Simulation summary

Formula	Case	Functional	Remark	Onset of the O K-edge absorption (where the cross-section reaches 0.25 Mb) [eV]	Centroid of the O K-edge absorption (over 528 to 548 eV) [eV]	Peak energy of the O K-edge absorption (1st of 4 peaks) [eV]	Peak energy of the O K-edge absorption (2nd of 4 peaks) [eV]	Peak energy of the O K-edge absorption (3rd of 4 peaks) [eV]	Peak energy of the O K-edge absorption (4th of 4 peaks) [eV]
amorphous InGaZnO4 quenched at 270 K/ps	O atom (neighbours Ga at 1.86 Å (which has 5 O), Zn at 1.94 Å (4 O), In at 2.13 Å (5 O); 2.62 Å from the defect) at an O vacancy (charge 0; the missing O was bonded to 2 Ga and 1 Zn; nearest metals Zn at 1.6 Å, Ga at 1.8 Å, Ga at 1.8 Å, Zn at 3.2 Å and In at 3.4 Å), 1 eV broadening, energy scale calibrated to ZnO's measured peak	r2SCAN with half a core hole	such values missed their lab check; a learned potential made the glass	530.75	538.59	531.4	535.7	539.7	545.1